First-principles data

compound & space group & case & method & result \\
\hline
MgAl$_{11}$N$_{8}$As$_{4}$ & Cm, No. 8 & close pair & DFT-r2SCAN & density of states within about 0.4 eV of the Fermi level 0.081 states/eV per atom; interaction energy of the pair (negative for attraction) 1.020 eV \\
NaYSSe(11-20) surface & R3m, No. 160 & 8.0 Å film & r²SCAN+D3(BJ)-ATM & electron affinity 2.5 eV \\